Simulation summary

Compound & Space group & Case & Theory & Result \\
\hline
lanthanum nickel zinc silicide LaNi$_{2}$ZnSi & I4mm & - & r2SCAN & heat of formation -0.53 eV per atom \\
ZnAl2Se4 & Ama2 & - & PET-OMAD-S (machine-learned potential) & heat of formation -0.78 eV per atom \\
rock-salt strontium telluride & Fm-3m & - & r2SCAN+D3(BJ) & G$_{H}$ 23.35 GPa; isotropic Young's modulus in the Voigt–Reuss–Hill (VRH) scheme 57.82 GPa; C$_{11}$ 89.10 GPa; C$_{12}$ 10.64 GPa; C$_{44}$ 16.27 GPa \\
CdSnO$_{3}$ (cadmium metastannate) & C2/m & (100) plane strained biaxially by +1.6% & PBEsol & average electron effective mass 0.20 m_e \\